Computed values

ordered Cd2Mg0.5Zn0.5N2 in P4/nmm, 2:2 superlattice by SevenNet-l3i5 (machine-learned potential) → formation energy 0.40 eV/atom